First-principles data

Within r2SCAN+rVV10, a substrate-free Hf0.5Zr0.5O2 film 5 cation layers thick, cut parallel to the (211) plane of the antipolar Pbca crystal (indexed on a 10.0 × 5.2 × 5.1 Å cell, Hf and Zr in alternate planes, bare) (remark: not checked against measurements) is found to have an average bond length of 2-fold coordinated O at the surface with the lower vacuum level of 1.99 angstrom, an avg. O Bader charge (bound to 2 cations, lower-E_vac face) of -1.26 e, an average bond length of 3-fold coordinated O at the surface with the lower vacuum level of 2.16 angstrom, an avg. O Bader charge (bound to 3 cations, lower-E_vac face) of -1.34 e, an average bond length of 4-fold coordinated O at the surface with the lower vacuum level of 2.18 angstrom and an avg. O Bader charge (bound to 4 cations, lower-E_vac face) of -1.34 e.
Within r2SCAN+rVV10, an unsupported (100) nanosheet comprising 5 cationic layers of orthorhombic Pca21-HfO2 (polar axis c, bare) (remark: not checked against measurements) is found to have a mean bond length of surface oxygen with 2 cation neighbours of 2.01 angstrom, an average Bader charge of 2-fold coordinated surface O of -1.27 e, a mean bond length of surface oxygen with 3 cation neighbours of 2.07 angstrom, an average Bader charge of 3-fold coordinated surface O of -1.30 e, a mean bond length of surface oxygen with 4 cation neighbours of 2.22 angstrom and an average Bader charge of 4-fold coordinated surface O of -1.34 e.
an unsupported (010) nanosheet comprising 5 cationic layers of orthorhombic Pca21-ZrO2 (polar axis c, bare) was studied in r2SCAN+rVV10 (remark: not checked against measurements; it may have no barrier to the lower form; only metastable), where its mean cation–O bond length for 2-coordinate O on the higher-vacuum-level side equals 2.05 angstrom, its average Bader charge of O bonded to 2 cations at the surface with the higher vacuum level equals -1.28 e, its mean cation–O bond length for 3-coordinate O on the higher-vacuum-level side equals 2.10 angstrom, its average Bader charge of O bonded to 3 cations at the surface with the higher vacuum level equals -1.33 e, its mean cation–O bond length for 4-coordinate O on the higher-vacuum-level side equals 2.23 angstrom and its average Bader charge of O bonded to 4 cations at the surface with the higher vacuum level equals -1.36 e.